{"formula": "Ga6NPAs4", "sg": "Pm", "xc": "r2SCAN meta-GGA", "average first-shell bond length around the Ga site [Å]": 2.340}